Computed values

InGaZnO4 in the R3m structure with 11.1% V occupancy of the Ga positions (dopant density 1.4×10²¹ cm⁻³), crystal with Ga and Zn in separate layers, periodic array of neutral dopants, at the undoped r2SCAN lattice, site symmetry m, no spin-orbit coupling / TASK on r2SCAN geometries (remark: not checked against measurements; another form is close in energy, and other methods may prefer it) / first moment of the lowest minority-spin V d conduction-band level above the VBM: 5.14 eV / lower edge of the lowest minority-spin V d band in the conduction band relative to the VBM: 4.87 eV / minority-spin lowest V d band top in the conduction band, referenced to the valence band maximum: 5.25 eV / lowest minority-spin CB V d level occupation: 0.0 % / localization on V of the lowest minority-spin V d level in the CB: 71 %